Calculated properties

crystal & space group & case & method & remark & result \\
\hline
(-111)-oriented monoclinic HfO2 after surface hydroxylation (2.3 × 10¹⁴ terminal and 2.3 × 10¹⁴ bridging OH groups/cm²) & - & C atom (bonded to H, O and 2 C; one of 4 alike) of intact adsorbed Ti(OiPr)4, coverage 0.57 × 10¹⁴ cm⁻² & HSE06 ΔSCF on r2SCAN+rVV10 geometries & not checked against measurements & core-level C 1s binding-energy shift (relative to C bonded to H, O and 2 C in gaseous Ti(OiPr)4) -0.58 eV \\
cubic Cu (copper) & No. 225 & Mn-Si pair (Mn on Cu's site and Si on Cu's site), 108 atoms in the defect-free supercell & PBEsol on rescaled r2SCAN geometries & the same calculation in r2SCAN missed its lab check on indium's pairs in Cu and Ag & binding energy (of the most stable configuration found, positive if they attract) 0.048 eV \\
β-Si3N4(0001) surface with 6.0 NH2 and 6.0 NH groups per nm² & - & Ni atom (in C3NiO3; bonded to 3 C, and to N of the surface) of the adsorbed product of the step Ni(CO)4 → Ni(CO)3* + CO, coverage 0.67 × 10¹⁴ cm⁻² & HSE06 ΔSCF on r2SCAN+rVV10 geometries & its lab check passed, but had no case like this; its calibration, in a metal, may not carry over; the product may have lower forms; less sure for a transition metal in a compound & core-level Ni 2p3/2 binding energy (from the vacuum level of the adsorbate-free surface, calibrated to one measured line) 858.78 eV \\
the Σ9 (221)[1-10] symmetric tilt grain boundary in fcc Au & - & pulled along its normal at 0 K with the lateral lattice held, 76-site bicrystal 5.8 Å across at its narrowest with boundaries 13 Å apart, 450 eV cutoff, strain counted from the clean bicrystal's length, tension positive & RPBE & - & normal stress (at 0% strain) 0.2 GPa; normal stress (at 3% strain) 3.2 GPa; normal stress (at 6% strain) 5.2 GPa; normal stress (at 9% strain) 5.7 GPa; normal stress (at 12% strain) 4.0 GPa \\
reaction Rh(CH2CHCHCH2)(Cp)* → Rh(CH2CHCHCH2)* + (Cp)* on Rh(111) precovered with 10.2 O per nm² & - & periodic surface cell of 1.57 square nanometres & harmonic transition-state theory on r2SCAN+rVV10//rev-vdW-DF2 & the same calculation in rev-vdW-DF2 missed its lab check on clean surfaces' barriers; an adsorbate's ring lies on the surface, and has nearly left its metal; the saddle has no imaginary mode on a rigid slab; the slab's lower magnetic state isn't used; may be too fast, as any rise to the separated fragments isn't counted & log10 of the forward rate constant in s⁻¹ (200 °C) 10.2; log10 of the forward rate constant in s⁻¹ (300 °C) 10.7; log10 of the forward rate constant in s⁻¹ (400 °C) 11.1 \\
initially bare ZrN(100), after adsorbing 4.8 S per nm² & - & 0.84 nm² cell & RPBE//r2SCAN+rVV10 & a rebuilt layer, which a real surface needn't reach & work function 5.07 eV; change in work function from the unmodified surface 2.94 eV \\
CuCl (110) & - & ligand transfer Cl* + Al(CH3)3 → CH3* + AlCl(CH3)2, which hands CH3 to a top Cu atom (originally bonded to 3 Cl), in-plane supercell area: 1.60 nm2 & r2SCAN+rVV10 & not checked against measurements; the product has a lower form; the whole slab distorted, so it may not be the real surface & reaction energy (from the separated reactants to the separated products) 0.65 eV \\
bare GaN(10-10) & - & ordered monolayer of the thiol C12H23F3S (R-SH → RS* + H*, R = 12,12,12-trifluorododecyl, H* on a surface anion) & optB88-vdW on rev-vdW-DF2 geometries & not checked against measurements; a small difference, which magnifies errors & reaction energy per added molecule (on going from 2.43 to 3.04 per nm², negative if favourable) -4.6 eV; reaction energy per added molecule (on going from 3.04 to 4.06 per nm², negative if favourable) -4.1 eV \\
combined HF and H3O⁺ cleavage of the Si-O bond of Si(C2H5)(CH3)2-OSiH3, a cluster model of a silylated oxide or low-k film, in water & - & 1 M pre-complexed etchant, +3 explicit H2O, direct reaction, no adduct formed & ωB97M-V/C-PCM//B3LYP-D4 & this method missed its lab check; the change with temperature is unreliable & log10 of the Eyring rate per bond in s⁻¹ (80 °C, 1 mol/L of preassociated etchant) -0.6 \\
Nb_Pt point defect in suspended monolayer 1T-PtS2 & - & - & r2SCAN+rVV10 with spin–orbit coupling & such values missed their lab check & transition level above valence band (+1/0) 0.89 eV; transition level below conduction band (+1/0) 1.13 eV; transition level relative to the vacuum level (+1/0) -5.71 eV; transition level above valence band (0/-1) 2.17 eV; transition level below conduction band (0/-1) -0.15 eV; transition level relative to the vacuum level (0/-1) -4.43 eV \\
hydroxylated m-ZrO2(001) slab with 7.5 bridge-bonded OH per nm² of surface & - & surface Zr atom (bonded to 6 O, and to N of the adsorbate; 1.0 Å below the adsorbate-free surface's top heavy atom) beside the adsorbed product of the step O-H* + Zr(NMe2)4 → O-Zr(NMe2)3* + HNMe2, coverage 0.93 × 10¹⁴ cm⁻² & r2SCAN+rVV10 & the product may have lower forms & shortest bond length Zr-O 2.03 Å; longest bond length Zr-O 2.37 Å; bond length Zr-N (to the adsorbate) 2.52 Å \\
tantalum-doped cubic SrTiO3 (space group Pm-3m), 12.5% Ti-site substitution, 2.1×10²¹ cm⁻³ & - & periodic charge-neutral doping, pristine r2SCAN lattice constants, SOC not included & LAK on r2SCAN geometries & not checked against measurements; forms that distort the whole host were lower & Fermi level above the conduction band edge (undoped host with as many electrons in jellium) 0.221 eV \\
rock-salt AlN co-doped with 12.5 at.% Be and 12.5 at.% Hf (cation basis) & - & zero pressure, one Al36Be6Hf6N48 SQS & LDA & not checked against measurements & lattice constant a 4.091 Å \\
Ca:ZrO2 in the antipolar Pbca phase, 6.25 cation% Ca, with compensating V_O on 3.12% of O sites & - & epitaxial constraint: polar phase (111), biaxial strain 0%, orientation of lowest energy for this phase, 1 SQS, Zr30Ca2O62 & r2SCAN+rVV10 & - & mean Bader charge of Ca 1.59 e; mean Bader charge of Zr 2.68 e; mean Bader charge of O -1.35 e \\
low-cristobalite SiO2(101) (single-silanol coverage: 4.9 nm⁻²) & - & band of the Hf-Cl stretch of Cl bonded to Hf (one mode per cell) at the reacting site after the step B-O-H* + HfCl4 → B-O-HfCl3* + HCl (earlier: BCl3 binds at O-H and loses Cl as HCl, then H2O replaces the grafted group's Cl with OH, releasing HCl (twice)), slab model with a cell area of 1.6 nm² & r2SCAN+rVV10 & not checked against measurements; the product may have lower forms; less sure, as it couples to atoms that were held & infrared intensity (per cell, field normal to the surface) 0.1 km/mol \\
hexagonal lanthanum(III) oxide & - & O vacancy adjacent to a Zr-on-La substitution, charge +2, spin 1/2, on the O site with 4 La at a mean 2.39 Å, about C3v symmetry, nucleus: La with 6 O at 2.36 to 2.65 Å, with the most spin, mean of 3 alike & r2SCAN on HSE06 geometries & - & net spin on the atom (in its Voronoi cell) 0.197 electrons \\
InP(110) + 4.1 Br/nm² (adsorbed on the bare surface) & - & removal of one surface atom as InBr(g), in-plane supercell area: 1.47 nm2 & rev-vdW-DF2//r2SCAN+rVV10 & not checked against measurements; a rebuilt layer, which a real surface needn't reach; an upper bound & removal energy (at the easiest site found, with any ligands taken from the surface) 2.47 eV \\
bixbyite indium sesquioxide & - & Ca-on-In substitution, 1 × 10²⁰ cm⁻³ defects in the +1 charge state on C2 indium sites, excluding phonon scattering by free carriers & r2SCAN + T-matrix and Boltzmann transport & this method missed its lab check on dopants that give free carriers; the defect's scattering is probably a little low & reduction of the lattice thermal conductivity at 300 K 18 %; added thermal resistivity at 300 K 16 m K/kW \\
bare θ-TaN(0001), ending in Ta & - & O atom (in C5HF6O2; bonded to C, and to 3 Ta of the surface; one of 2 alike) of reacted hexafluoroacetylacetone (enol) (split into C5HF6O2 (on Ta) and H (on Ta)), coverage 1.12 × 10¹⁴ cm⁻² & r2SCAN+rVV10 & the surface is metastable, as it has a lower form; other products may be lower & bond length O-C 1.46 Å; shortest bond length O-Ta (to the surface) 2.11 Å; longest bond length O-Ta (to the surface) 2.25 Å; height above the adsorbate-free surface's top heavy atom 1.4 Å \\
fragmentation of an isolated MnH(CO)4 molecule into MnH(CO)3⁻ and CO upon electron attachment & - & - & CCSD(T)//ωB97X-D3(BJ) & not checked against measurements; some of this molecule's thresholds have a large triples correction & thermochemical threshold energy at 0 K 0.16 eV \\
oxygen vacancy in 5:1:6 amorphous In-Ga-Zn oxide (In:Ga:Zn cation ratio) & - & structure 2, 162 atoms per cell & HISS + transition-state theory with r2SCAN prefactors & a learned potential made the glass; not checked against measurements; corrected for the glass's own relaxation & log10 of the defect's diffusivity in cm²/s (charge +2, at 100 °C) -20.3; log10 of the defect's diffusivity in cm²/s (charge +2, at 200 °C) -16.1; log10 of the defect's diffusivity in cm²/s (charge +2, at 300 °C) -13.5; log10 of the defect's diffusivity in cm²/s (charge +2, at 400 °C) -11.6 \\
cubic Ta (elemental tantalum) & No. 229 & Bi on Ta's site at the 1/2⟨111⟩ 71° mixed dislocation, b = 1/2⟨111⟩, line direction ⟨111⟩, slip plane (110), defect spacing of 8.5 Å along the line & RPBE on PBEsol geometries & the same calculation in r2SCAN missed its lab check & binding energy to the dislocation (positive if they attract) 0.43 eV \\
aqueous cleavage of the Si-O bond of Si(CH3)2-O in the ring Si(CH3)2O(SiH2O)2 (a cluster model of a low-k organosilicate) by HF with H3O⁺ & - & 1 M pre-complexed etchant, +3 explicit H2O, direct reaction, no adduct formed & LC-ωPBE-D3(BJ)/SMD//B3LYP-D4 & this method missed its lab check & Gibbs energy of the reactant complex relative to the separated reactants (25 °C) 30.7 kJ/mol; Gibbs energy of the transition state relative to the separated reactants (Si-F forms, Si-O breaks and 3 H transfers, 25 °C) 87.6 kJ/mol; Gibbs energy of the product complex relative to the separated reactants (25 °C) 5.6 kJ/mol \\
an extra Zn atom in amorphous Ta50C25N25 & - & relaxed from the largest voids, mean over sites & r2SCAN & a learned potential made the glass & Bader charge of Zn (at rest) 0.08 e; Bader volume of Zn (at rest) 12.5 Å³; magnetic moment of Zn (at rest) 0 μB; distance from Zn to its nearest atom (at rest) 2.08 Å \\
Mo(C6H6)2 on Ru(0001) precovered with 0.25 ML O in hcp sites, (2×2) cell & - & molecular adsorption, coverage 0.99 nm⁻² & r2SCAN+rVV10 & partly dissociated, with a bond stretched by over 18%; at best metastable, as a reacted form is lower in r2SCAN+rVV10; a bond of the surface opens & shortest bond from adsorbate Mo to surface Ru 2.26 Å; shortest bond from adsorbate C to surface Ru 2.45 Å; shortest bond from adsorbate Mo to surface O 1.96 Å; shortest bond from adsorbate H to surface Ru 1.89 Å; largest change in Mo-C bond length on adsorption 2.112 Å; largest change in C-H bond length on adsorption 0.077 Å \\
thermal ALD of CuAl2 on Al/Cu-terminated θ-CuAl2(101) from Cu(hfac)2, then Al(CH3)2Cl, then H2 & - & doses: 10 Pa for 2 s then 100 Pa for 10 s then 100 Pa for 10 s, with 5 s purges, hfac: hexafluoroacetylacetonate & a mean-field microkinetic model on r2SCAN+rVV10//rev-vdW-DF2 (worse than guessing on published processes) & this model missed its lab check; the precursor already loosens a ligand as it lands; the model has no sink for the precursor's carbon, so any that stays limits growth; some by-products' volatility is assumed; saturation is unsure, as dense layers rebuild the surface; no growth of CuAl2, with solid C favoured; that may be false, as this functional puts deposition too far uphill; the co-reactant alone keeps depositing its own metal; not yet steady & net Al growth per cycle (200 °C) 0.065 atoms/nm²; net Cu growth per cycle (200 °C) 0.040 atoms/nm² \\
hexagonal Os (osmium) & No. 194 & Ge on Os's site at the I2 stacking fault on (0001) & r2SCAN & - & Bader charge of Ge (on the site nearest the fault plane) 0.33 e; distance from Ge to its nearest atom (on the site nearest the fault plane) 2.737 Å; Bader charge of Ge (far from the fault) 0.39 e; distance from Ge to its nearest atom (far from the fault) 2.695 Å; relaxation volume (far from the fault) 0.7 Å³ \\
S substituted on the Cu sublattice at the Al-terminated θ-CuAl2(001) ‖ N-terminated WC-type TaN(0001) coincidence interface & - & solute at the most compressed of the Cu sites, 1.08 nm² of interface per solute, matching 3:15 surface unit cells, rotated 15°, TaN at 0.1% and -3.7% strain & r2SCAN & not checked against measurements; an idealized interface, with no sites tried inside the TaN; the solute relaxes over 1 Å off that site & segregation energy from its most stable form, off the lattice sites beside an empty Cu site, in bulk CuAl2 (negative if bound) -0.99 eV \\
CCCH2CH2C(O)O(ads) → CCCH2CH2CO(ads) + O(ads) on the Ir(100) surface & - & - & r2SCAN+rVV10//rev-vdW-DF2 & the same calculation in rev-vdW-DF2 missed its lab check & activation barrier from the adsorbed reactant 0.36 eV \\
rock-salt lead monoselenide & - & Ta-on-Pb substitution & r2SCAN+rVV10 with HSE06 band edges + a hydrogenic model with r2SCAN's band mass & spin-orbit coupling matters here, and is left out; less sure for a partly filled d or f shell; this method missed its lab check & transition level above valence band (+3/+2) 0.71 eV; transition level below conduction band (+3/+2) 0.01 eV; transition level above valence band (+2/+1) 0.72 eV; transition level below conduction band (+2/+1) 0.00 eV; transition level above valence band (+1/0) 0.72 eV; transition level below conduction band (+1/0) 0.00 eV \\
atomic N adsorbed on bare diamond(100), with symmetric dimers (2×1) & - & coverage of 0.99 × 10¹⁴ cm⁻² & r2SCAN+rVV10 & - & deformation energy of the surface 0.16 eV; interaction energy of the deformed adsorbate and surface -4.06 eV; nonlocal dispersion term of the adsorption energy -0.10 eV; zero-point energy change on adsorption 0.10 eV; highest harmonic wavenumber of the adsorbate 1214 cm-1 \\
surface reaction HF(a) → F(a) + H(a) over Al-terminated RuAl(100) precovered by F at 14.9 per nm² & - & periodic surface cell of 1.07 square nanometres & rev-vdW-DF2 & this method missed its lab check on clean surfaces' barriers; the surface itself rearranges; the layer rearranges into a higher form than its reference, and a lower one may exist & activation barrier from the adsorbed reactant 0.71 eV; reverse activation barrier from the separately adsorbed products 1.70 eV; energy of the transition state relative to the gas-phase reactant 0.39 eV \\